{"formula": "WNi2", "sg": "Immm", "case": "no spin", "xc": "r2SCAN meta-GGA", "formation enthalpy [eV/atom]": -0.04}
{"formula": "NaTaNb12O33", "sg": "Amm2", "xc": "HSE06 hybrid DFT", "computed E_g [eV]": 3.09}
{"formula": "Mg2FeO3", "sg": "P-3m1", "xc": "HSE06 hybrid DFT", "computed E_g [eV]": 2.72}
{"formula": "Al36IrB11N48", "sg": "P1, no. 1", "xc": "r2SCAN meta-GGA", "highest magnetic moment on any atom [μ_B]": 0.05, "μ_0M [T]": 0.00}